| crystal | symmetry | system | functional | remark | result |
|---|---|---|---|---|---|
| Ti₅Si₃ | P6₃/mcm | vacancy-mediated migration of Na, Ti-site substitutional–vacancy pair, vacancy also on the Ti site | RPBE on r2SCAN geometries | the same calculation in r2SCAN missed its lab check | extrinsic diffusion activation energy (fixed vacancy concentration) 2.41 eV |
| wurtzite GaN | P63mc | Zn migration by the vacancy mechanism, path: the lowest for long-range travel within one plane, on Ga's site, paired with a vacancy of Ga, charge -4 | DFT-HSE06 | the pair may not be bound; a rival form or path lies close; not checked against measurements | lowest eigenvalue of the saddle-point elastic dipole tensor relative to the orientation-averaged ground state (positive for lattice expansion) -12.1 eV; middle principal value of the elastic dipole difference between the transition state and the orientational average of the ground state, positive for expansion -2.9 eV; ΔP_max, largest principal elastic dipole of the transition state after subtracting the orientation-averaged ground-state dipole (positive for dilatation of the crystal) 5.4 eV |